## Cl interstitial in low-density amorphous InGaZnO₄ (5.53 g/cm³), at a site where it rests at charge -1 as a chloride ion, with Cl bonded to Zn at 2.30 Å, Zn at 2.51 Å, In at 2.77 Å, Fermi level at the conduction band minimum, against ½Cl2
HSE06 (relaxed in HSE06) results
remark: a learned potential made the glass; not checked against measurements; one site in one model
formation energy (charge -1): -0.49 eV

## CH2NCH adsorbed on Al/Co-terminated CoAl(110)
r2SCAN+rVV10//rev-vdW-DF2 results
remark: the same calculation in rev-vdW-DF2 missed its lab check; the slab's lower magnetic state isn't used
formation energy (against CH4(g), NH3(g) and H2(g)): 2.51 eV

## Al(C₂H₅)Br on Al-terminated Al₃Ta(110)
RPBE//rev-vdW-DF2 results
remark: the same calculation in rev-vdW-DF2 missed its lab check
formation energy (against Al(s), HBr(g), CH4(g) and H2(g)): 0.08 eV

## CH₃C(C)C(C)CH₃ adsorbed on the Ru (10-11) facet
rev-vdW-DF2 results
remark: this method missed its lab check
formation energy (against CH4(g) and H2(g)): 3.57 eV

## CCHCHCCHC adsorbed on Rh(111) with an I precoverage of 3.0 nm⁻², in-plane cell area 1.01 nm²
RPBE//rev-vdW-DF2 results
remark: the same calculation in rev-vdW-DF2 missed its lab check on clean surfaces
formation energy (against CH4(g) and H2(g)): 8.77 eV
change in adsorption energy from the clean surface (positive if weaker): 0.44 eV

## BC adsorbed on the Mo (321) facet
RPBE//rev-vdW-DF2 results
remark: the same calculation in rev-vdW-DF2 missed its lab check
formation energy (against BH3(g), CH4(g) and H2(g)): -0.31 eV

## peroxo species hosting self-trapped holes (charge state +2) in amorphous In-Ga-Zn-O (cation composition 1:1:2), on atoms within a few Å of an O site at the top of the valence band, originally bonded to Zn at 1.93 Å, Zn at 1.97 Å, Zn at 1.98 Å, Zn at 2.04 Å, Fermi level at the conduction band minimum, against the perfect film
DD-PBE0 results
remark: a learned potential made the glass; not checked against measurements, and a related check on crystals missed; one site in one model
formation energy (charge +2): 4.35 eV

## HCO adsorbed on the Al-terminated (110) surface of γ-TiAl
r2SCAN+rVV10//rev-vdW-DF2 results
remark: the same calculation in rev-vdW-DF2 missed its lab check; some starts fell apart, so it may be short-lived; the slab's lower magnetic state isn't used
formation energy (against CH4(g), H2O(g) and H2(g)): 0.97 eV

## SiN(CH₃)₂ adsorbed on Si-terminated t-MoSi₂(112)
r2SCAN+rVV10//rev-vdW-DF2 results
remark: the same calculation in rev-vdW-DF2 missed its lab check; some starts fell apart, so it may be short-lived
formation energy (against CH4(g), NH3(g), SiH4(g) and H2(g)): 1.24 eV

## CH₃C(CH₃)NCCH₂ on Si-terminated CoSi₂(111)
optB88-vdW//rev-vdW-DF2 results
remark: the same calculation in rev-vdW-DF2 missed its lab check
formation energy (against CH4(g), NH3(g) and H2(g)): 4.64 eV

## one F atom replacing one O atom in a-In₂O₃, O site with original O–In bond lengths of 2.12, 2.12, 2.18 and 2.25 Å, EF at the CBM, referenced to ½F₂ and ½O₂
DD-PBE0 results
remark: a learned potential made the glass; not checked against measurements; one site in one model; the ion has left its site, so it's more like an interstitial near a neutral vacancy
formation energy (charge -1): 1.41 eV

## F on O's site in amorphous In-Ga-Zn oxide (In:Ga:Zn = 2:1:1), at an O site originally bonded to Zn at 1.91 Å, Zn at 1.95 Å, In at 2.18 Å, In at 2.28 Å, Fermi level at the conduction band minimum, against ½F2 and ½O2
HSE06 results
remark: a learned potential made the glass; not checked against measurements; one site in one model; includes a lasting rearrangement of the glass
formation energy (charge -1): 1.30 eV